Calculated properties

compound & symmetry & system & method & remark & result \\
\hline
CoRh & No. 221 & - & PBEsol & without LO-TO splitting & highest optical phonon frequency at Γ 202 cm⁻¹ \\
AlScGa4Y2N8 & No. 38 & - & HSE06 & - & maximum first-shell bond length around scandium 2.103 angstrom \\
Ge2PbCl7F & Cm & on the lattice of Ge2SnCl7F & HSE06 & - & computed bandgap 2.95 eV \\
W3Si5C8 & P3m1 & - & PET-OMAD-S (machine-learned potential) & - & atomic volume 11.2 Å^3/atom \\
Bi2WO6 & Aea2 & +2% biaxial strain in the (100) plane, other dimensions held & HSE06 & - & electron effective mass 1.03 mₑ \\
MgSbSe2I & No. 12 & - & PBEsol+D3 & doubtful: it includes the strain energy of another functional's geometry & enthalpy of formation -0.86 eV/atom \\
ZnMn6SiN2 & No. 123 & - & MACE-MPA-0 (machine-learned potential) & - & enthalpy of formation -0.36 eV/atom \\
Sn2P3O10 & Cm & - & r2SCAN & - & average Sn-site bond length (7 nearest neighbors) 2.517 angstrom \\
InNi2Co2U & No. 20 & - & HSE06 & doubtful: it includes the strain energy of another functional's geometry & total energy with respect to the Imm2-ordered phase -11.28 meV/atom \\
Zr4NbGa3 & I4/mmm & - & MS1 & doubtful: it includes the strain energy of another functional's geometry & enthalpy of formation -0.49 eV/atom \\
SnMgH6 & No. 149 & - & HSE06 & - & calculated density 2.974 g/cm3; mean nearest-neighbour distance 1.860 angstrom; a 4.676 angstrom; unit-cell edge length c 4.395 angstrom; average H-site bond length (2 nearest neighbors) 1.896 angstrom \\
Pb3PdP4 & No. 121 & - & SevenNet-l3i5 (machine-learned potential) & - & enthalpy of formation 0.09 eV/atom \\